Computed values

| formula | space group | functional | remark | enthalpy of formation [eV per atom] |
|---|---|---|---|---|
| SrAg2S2 | P-3m1, trigonal | SevenNet-0 (machine-learned potential) | - | -0.90 |
| InGa3Al2N6 | C222 | r2SCAN meta-GGA | - | -0.84 |
| Al4PN3 | Pm-3m, cubic | HSE06 hybrid DFT | - | -0.52 |
| TaNb2Pd6Al3 | Cmmm | WC | doubtful: it includes the strain energy of another functional's geometry | -0.62 |